{"formula": "bare Mo(110) versus amorphous TiO2 with 4.1 OH per nm²", "case": "initial uptake of bis(ethylbenzene)molybdenum with no inhibitor, precursor at 10 Pa", "xc": "transition-state theory on optB88-vdW//r²SCAN+rVV10 (no better than guessing on published processes)", "remark": "r2SCAN+rVV10 missed its lab check on sticking probabilities; first steps on ideal surfaces, not a film's selectivity; one patch of a glass that a learned potential made; this approach missed its lab check on selectivity; uptake on Mo(110) may be too high; uptake on TiO2 may be too low", "log10 of the uptake selectivity for Mo(110) over TiO2 (ratio of rates) at 150 °C": 0.0}